ordered Sn0.125Si0.375Ge0.5 (P3m1), phosphorus dopant on a germanium site (P_Ge) (site 2 of 4), substitution level 1/16 by SevenNet-l3i5 (machine-learned potential) → substitution energy -0.15 eV
Al3As2Sb(100) surface (Imm2), 4.1-Å-thick slab by HSE06 hybrid DFT → electron affinity (EA) 3.44 eV